Simulation summary

Formula, System, Functional, Remark, "Trap energy ET − EV for the +2/+1 transition, with respect to the a-In2O3 valence band [eV]", "Trap energy ET − EV for the +1/-1 transition, with respect to the a-In2O3 valence band [eV]"
Al on In's site with added F near the interface of amorphous HfO2 on amorphous In2O3, 6.7 Å into the amorphous In2O3 from interface 1, TASK, one site in one model; the glass itself may hold the carrier; includes a wider rearrangement of the stack; involves a charge at which the stack's own anions bond to each other; the same calculation in HSE06 missed its lab check, 0.63, 0.79